First-principles data

CsF$_6$RbTe (space group P3, trigonal), neutral $\mathrm{F_{i}}$ defect, periodic cell with 27 atoms by DFT-LDA -> total spin magnetic moment of the cell 1 μ_B, largest on-site spin moment 0.231 μ_B
O$_5$Y$_2$Zr (space group C2/c, monoclinic), $\mathrm{N_{O}}$ defect (site 3 of 3), on 1 of 20 sublattice sites by TASK -> total spin magnetic moment of the cell 1 μ_B, largest on-site spin moment 0.606 μ_B
La$_2$O$_6$W (space group P2$_1$/c, monoclinic), neutral $\mathrm{V_{La}}$ defect, periodic cell with 36 atoms by r2SCAN meta-GGA (remark: doubtful: two programs disagree under PBEsol) -> total spin magnetic moment of the cell 1 μ_B
Al$_8$Cu$_7$IrO$_{16}$ (space group P2/m, monoclinic), distant pair by DFT (PBEsol) (remark: doubtful: the moment doesn't fit the electron count, so bands are partly filled on this k-mesh) -> total spin magnetic moment of the cell 1.335 μ_B, largest on-site spin moment 0.379 μ_B
wurtzite-stannite Cu$_2$GeS$_4$Zn, $\mathrm{Co_{Cu}}$ defect, 12.5% Co substitution by DFT (PBEsol) -> total spin magnetic moment of the cell 2 μ_B, largest on-site spin moment 1.553 μ_B
CdHgMgS$_3$ (space group Cm, monoclinic), neutral $\mathrm{V_{Hg}}$ defect (site 2 of 2), periodic cell with 24 atoms by TASK (remark: doubtful: the moment doesn't fit the electron count, so bands are partly filled on this k-mesh) -> total spin magnetic moment of the cell 1.778 μ_B, largest on-site spin moment 0.334 μ_B
SZn (space group P3m1, trigonal), $\mathrm{As_{Zn}}$ defect (site 1 of 8), on 1 of 24 sublattice sites by r2SCAN meta-GGA -> total spin magnetic moment of the cell 1 μ_B, largest on-site spin moment 0.362 μ_B
Ca$_3$MnO$_6$Zn (space group R$\bar{3}$c, rhombohedral), $\mathrm{Li_{Zn}}$ defect, on 1 of 4 sublattice sites by DFT (PBEsol) (remark: not the ground state) -> total spin magnetic moment of the cell 11 μ_B, largest on-site spin moment 2.375 μ_B
Cd2Zn3S2Se3 (space group Imm2), In substituting for Zn (next to 2 S and 2 Se), 1 in 9 by BLYP (remark: doubtful: the moment doesn't fit the electron count, so bands are partly filled on this k-mesh) -> total spin magnetic moment of the cell 0.833 μ_B, largest on-site spin moment 0.252 μ_B
IrO$_6$Sr$_4$ (space group R$\bar{3}$c, rhombohedral), $\mathrm{Cl_{O}}$ defect, 4.17% Cl substitution by DFT (PBEsol) -> total spin magnetic moment of the cell 3 μ_B, largest on-site spin moment 0.464 μ_B
CrIn$_2$S$_6$Sc (space group R3, rhombohedral), neutral $\mathrm{Li_{i}}$ defect, periodic cell with 40 atoms by MS-PBEl -> total spin magnetic moment of the cell 13 μ_B, largest on-site spin moment 3.081 μ_B
F$_3$Fe (space group I4$_1$/amd, tetragonal), $\mathrm{Zn_{Fe}}$ defect, on 1 of 8 sublattice sites by GAM (remark: doubtful: the moment doesn't fit the electron count, so bands are partly filled on this k-mesh) -> total spin magnetic moment of the cell 5.252 μ_B, largest on-site spin moment 4.167 μ_B
AlFeLa$_2$O$_6$ (space group R$\bar{3}$, rhombohedral), neutral $\mathrm{H_{i}}$ defect, periodic cell with 40 atoms by DFT (PBEsol) (remark: not the ground state) -> total spin magnetic moment of the cell 19 μ_B, largest on-site spin moment 3.790 μ_B
Bi$_2$O$_6$Sr (space group P$\bar{3}$1m, trigonal), $\mathrm{Hf_{Bi}}$ defect, on 1 of 6 sublattice sites by PBEsol+SOC -> total spin magnetic moment of the cell 0.997 μ_B, largest on-site spin moment 0.096 μ_B, maximum absolute site-resolved orbital moment m$_{orb}$ 0.002 μ_B
Al$_3$As$_4$Ga$_4$P$_3$ (space group Cm, monoclinic), neutral $\mathrm{H_{i}}$ defect, periodic cell with 28 atoms by r2SCAN meta-GGA -> total spin magnetic moment of the cell 1 μ_B, largest on-site spin moment 0.082 μ_B
Mg$_5$O$_6$Zn (space group P4/mmm, tetragonal), $\mathrm{Au_{Zn}}$ defect, on 1 of 4 sublattice sites by optPBE-vdW (remark: doubtful) -> total spin magnetic moment of the cell 0.375 μ_B, largest on-site spin moment 0.165 μ_B